First-principles data

When trinickel boride (R-3c) is calculated with DFT-r2SCAN (remark: without LO-TO splitting), the highest phonon wavenumber at q = 0 (without LO–TO splitting) is 683 cm-1.
We ran MACE-MPA-0 (machine-learned potential) on the Mn-Sn-Ni compound Mn2SnNi9 (P-3m1) (remark: without LO-TO splitting) and found that its highest phonon wavenumber at q = 0 (without LO–TO splitting) is 285 cm-1.